Computed values

Q: What does r2SCAN give for BaCuP in P63/mmc?
A: The interband ε$_2$ at 0.5 eV is 0.45, the interband ε$_2$ at 0.75 eV is 0.13, the interband ε$_2$ at 1 eV is 1.3, the interband ε$_2$ at 1.25 eV is 2.3, the interband ε$_2$ at 1.5 eV is 3.3 and the interband ε$_2$ at 2 eV is 12.

Q: What does r2SCAN give for Ba$_2$In$_6$Sn in P$\bar{3}$m1?
A: The interband ε$_2$ at 3 eV is 14 and the interband ε$_2$ at 5 eV is 3.4.

Task: estimate the r2SCAN result for TiVW$_{14}$ in Cmmm.
Answer: interband ε$_2$ at 3 eV 20 and interband ε$_2$ at 5 eV 22

Task: estimate the r2SCAN+rVV10 result for CoPtS4 in P2/m.
Answer: interband ε$_2$ at 0.5 eV 13, interband ε$_2$ at 0.75 eV 15, interband ε$_2$ at 1 eV 24, interband ε$_2$ at 1.25 eV 18, interband ε$_2$ at 1.5 eV 15 and interband ε$_2$ at 2 eV 14

Q: What does r2SCAN give for BaMg$_2$Ge in P4/nmm?
A: The interband ε$_2$ at 0.5 eV is 13, the interband ε$_2$ at 0.75 eV is 18, the interband ε$_2$ at 1 eV is 11, the interband ε$_2$ at 1.25 eV is 13, the interband ε$_2$ at 1.5 eV is 17 and the interband ε$_2$ at 2 eV is 22.

Q: What does r2SCAN give for Zr$_5$Ta in Cm?
A: The interband ε$_2$ at 0.5 eV is 126, the interband ε$_2$ at 0.75 eV is 76, the interband ε$_2$ at 1 eV is 51, the interband ε$_2$ at 1.25 eV is 36, the interband ε$_2$ at 1.5 eV is 25 and the interband ε$_2$ at 2 eV is 19.

Task: estimate the r2SCAN+rVV10 result for La$_8$SiP$_3$Cl$_4$ in R$\bar{3}$m.
Answer: interband ε$_2$ at 3 eV 5.0 and interband ε$_2$ at 5 eV 5.6

Q: What does r2SCAN give for Pd$_3$CrS$_4$ in P$\bar{4}$3m?
A: The interband ε$_2$ at 3 eV is 8.5 and the interband ε$_2$ at 5 eV is 2.0.

Task: estimate the r2SCAN result for LaRhGa$_4$ in Cmcm.
Answer: interband ε$_2$ at 0.5 eV 57, interband ε$_2$ at 0.75 eV 59, interband ε$_2$ at 1 eV 46, interband ε$_2$ at 1.25 eV 38, interband ε$_2$ at 1.5 eV 32 and interband ε$_2$ at 2 eV 22

Task: estimate the r2SCAN result for Hf$_2$ZrSb in Cmcm.
Answer: interband ε$_2$ at 0.5 eV 56, interband ε$_2$ at 0.75 eV 37, interband ε$_2$ at 1 eV 28, interband ε$_2$ at 1.25 eV 25, interband ε$_2$ at 1.5 eV 23 and interband ε$_2$ at 2 eV 16

Task: estimate the r2SCAN result for Ta$_2$NbB$_4$ in Immm.
Answer: interband ε$_2$ at 3 eV 15 and interband ε$_2$ at 5 eV 12

Task: estimate the r2SCAN result for Ca2Pt3CuSn4 in P-4m2.
Answer: interband ε$_2$ at 3 eV 6.6 and interband ε$_2$ at 5 eV 7.1